With r2SCAN+SOC, we obtain for a neutral Sc-on-Rh antisite in Sc3RhGa2 [P4/mmm] (24-atom cell) a density of states N(E) averaged over approximately EF ± 0.4 eV of 0.612 states/eV per atom.
With AM05, we obtain for tetragonal ordered Sr0.5Ca0.5Bi3 [P4/mmm] (remark: doubtful) a density of states N(E) averaged over approximately EF ± 0.4 eV of 0.539 states/eV per atom.
Calculations on orthorhombic tantalum niobium rhenium sulfide TaNb2ReS8 [Imm2] with r2SCAN+D3(BJ) yield a density of states N(E) averaged over approximately EF ± 0.4 eV of 0.378 states/eV per atom.
Calculations on a neutral Pt-on-Al antisite defect (next to 8 Rh) in tetragonal intermetallic Rh3PtAl4 [P4/mmm] (32 atoms per supercell) with PBEsol yield a density of states N(E) averaged over approximately EF ± 0.4 eV of 0.394 states/eV per atom.
With r2SCAN, we obtain for a neutral Pd vacancy (site 3 of 4) in tetragonal intermetallic Nb2PtPd9 [P4/mmm] (24 atoms per supercell) a density of states N(E) averaged over approximately EF ± 0.4 eV of 0.495 states/eV per atom.
Calculations on tetragonal intermetallic Ru3Pt2 [I4/mmm] with r2SCAN+rVV10 yield a density of states N(E) averaged over approximately EF ± 0.4 eV of 1.043 states/eV per atom.
With r2SCAN, we obtain for a Pt substitutional on Ir (site 1 of 4) in tetragonal intermetallic Sc2HfIr9 [P4/mmm] (1 of 18 replaced) a density of states N(E) averaged over approximately EF ± 0.4 eV of 0.828 states/eV per atom.
With PBEsol, we obtain for trigonal intermetallic Au2Cu4Sn3Bi3 [P3m1] a density of states N(E) averaged over approximately EF ± 0.4 eV of 0.410 states/eV per atom.
Calculations on a neutral Mo vacancy in orthorhombic intermetallic NbMoPt2Al4 [Pmm2] (32 atoms per supercell) with r2SCAN+SOC yield a density of states N(E) averaged over approximately EF ± 0.4 eV of 0.522 states/eV per atom.
With PBEsol, we obtain for a neutral Mg vacancy in tetragonal intermetallic MgNbGa2 [P4/mmm] (32 atoms per supercell) a density of states N(E) averaged over approximately EF ± 0.4 eV of 0.523 states/eV per atom.
With PBEsol, we obtain for a neutral V vacancy in ScVAu4 [P4/mmm] (24-atom cell) a density of states N(E) averaged over approximately EF ± 0.4 eV of 0.508 states/eV per atom, a spin polarisation in the vicinity of the Fermi level of 22.89 %, a net spin magnetisation per cell of 3.394 μB and a maximum spin magnetic moment on a single atom of 1.889 μB.
With vdW-DF-cx, we obtain for tetragonal intermetallic In4Sn5 [I4/mmm] (remark: doubtful) a density of states N(E) averaged over approximately EF ± 0.4 eV of 0.450 states/eV per atom.
Calculations on an As substitutional on Si (next to 3 Hf and 6 Pt) in monoclinic hafnium platinum silicide Hf3Pt4Si4 [C2/m] (1 of 12 replaced) with r2SCAN+D3(BJ)+SOC yield a density of states N(E) averaged over approximately EF ± 0.4 eV of 0.307 states/eV per atom.
With r2SCAN+rVV10, we obtain for trigonal VPt3Se6Te2 [P-3m1] a density of states N(E) averaged over approximately EF ± 0.4 eV of 0.408 states/eV per atom, a spin polarisation in the vicinity of the Fermi level of 53.28 % and a maximum spin magnetic moment on a single atom of 1.807 μB.
With HSE06, we obtain for a Ge substitutional on Al (11-fold site) in monoclinic intermetallic CrPt2Al4 [C2/m] (1 of 24 replaced) a density of states N(E) averaged over approximately EF ± 0.4 eV of 0.148 states/eV per atom, a net spin magnetisation per cell of 0.053 μB and a maximum spin magnetic moment on a single atom of 3.553 μB.
Calculations on orthorhombic intermetallic Ta5Ru6Ni [Immm] with PBEsol yield a density of states N(E) averaged over approximately EF ± 0.4 eV of 0.683 states/eV per atom, a Hill-averaged shear modulus GH of 80.30 GPa, a VRH-averaged elastic modulus E of 218.9 GPa, a Hill-averaged Poisson ratio of 0.363, a polycrystalline longitudinal sound velocity of 5.071 km/s and a transverse elastic wave velocity in the polycrystal of 2.353 km/s.
Calculations on monoclinic Ti2ZrMoSe6S2 [C2] with r2SCAN yield a density of states N(E) averaged over approximately EF ± 0.4 eV of 0.307 states/eV per atom, a spin polarisation in the vicinity of the Fermi level of 58.15 % and a maximum spin magnetic moment on a single atom of 1.494 μB.
Calculations on a neutral Fe-on-Co antisite defect (next to 4 Co, 2 Fe, 2 Mn and 4 Ni) in monoclinic intermetallic MnFe2Co3Ni6 [P2/m] (24 atoms per supercell) with optB88-vdW yield a density of states N(E) averaged over approximately EF ± 0.4 eV of 1.101 states/eV per atom, a spin polarisation in the vicinity of the Fermi level of -7.36 %, a net spin magnetisation per cell of 31.31 μB and a maximum spin magnetic moment on a single atom of 2.683 μB.
With r2SCAN, we obtain for a neutral Sn-on-In antisite defect (10-fold site) in hexagonal intermetallic Ba2Sr3In5Sn [P-6m2] (33 atoms per supercell) a density of states N(E) averaged over approximately EF ± 0.4 eV of 0.360 states/eV per atom.
Calculations on tetragonal hafnium zirconium cobalt silicide HfZrCoSi2 [I-4m2] with N12 yield a density of states N(E) averaged over approximately EF ± 0.4 eV of 0.828 states/eV per atom, a spin polarisation in the vicinity of the Fermi level of 9.48 % and a maximum spin magnetic moment on a single atom of 0.672 μB.
Calculations on a neutral Cu-on-In antisite defect in Heusler TiCu2In (32 atoms per supercell) with r2SCAN yield a density of states N(E) averaged over approximately EF ± 0.4 eV of 0.438 states/eV per atom.
Calculations on orthorhombic intermetallic Mn2FePd3Ni6 [Amm2] with r2SCAN+rVV10 yield a density of states N(E) averaged over approximately EF ± 0.4 eV of 0.535 states/eV per atom, a spin polarisation in the vicinity of the Fermi level of -44.66 % and a maximum spin magnetic moment on a single atom of 3.900 μB.
Calculations on Ca3Hg2As4 [C2/m] with rev-vdW-DF2 yield a density of states N(E) averaged over approximately EF ± 0.4 eV of 0.140 states/eV per atom.
Calculations on an Au substitutional on Pd (site 2 of 5) in tetragonal intermetallic Sc3Pd12Al [P4/mmm] (1 of 24 replaced) with rMS-RPBEl yield a density of states N(E) averaged over approximately EF ± 0.4 eV of 0.658 states/eV per atom.